Task: estimate the PBEsol on HSE06 geometries result for cadmium at the silicon position (Cd_Si) in α-quartz SiO2 [P3221] (charge state +2, total spin 2, approximate point group C2) (remark: a lower, rearranged state exists; the ground state is unsure).
Answer: net spin on all the Cd atoms 0.05 electrons, net spin on all the O atoms 4.00 electrons and net spin on all the Si atoms -0.05 electrons

Q: What does HSE give for Cd on Ge's site in rutile GeO2 [P42/mnm] (charge 0, spin 1, about D2h symmetry)?
A: The net spin on all the Cd atoms is 0.32 electrons, the net spin on all the Ge atoms is -0.03 electrons and the net spin on all the O atoms is 1.71 electrons.